Calculations on substitutional Sb on the S site in Ga4Te2SeS [P3m1] (1 of 4 replaced) with SevenNet-l3i5+D3(BJ) (machine-learned potential) yield a substitution energy E_sub of 1.36 eV.

Calculations on a 2D form of ordered GaSe0.5S0.5 [P3m1] (3-layer slab) with r2SCAN yield a calculated minimum direct energy gap of 2.012 eV.

With LDA, we obtain for HfTiZrSe4Te2 [Cm] a DOS within ~0.4 eV of E_F of 0.302 states/eV per atom.

Calculations on a 2D form of In6Te3Se2S [Cm] (2-layer slab) with PBE+D3(BJ) yield a cleavage energy E_cl of 0.52 J/m^2.